Calculations on nickel manganese oxide (Ni2Mn3O8) in P63mc with r2SCAN+U yield an atomic volume of 10.1 Å3/atom. With r2SCAN, we obtain for intermetallic NdNiGa in Pnma an atomic volume of 18.9 Å3/atom.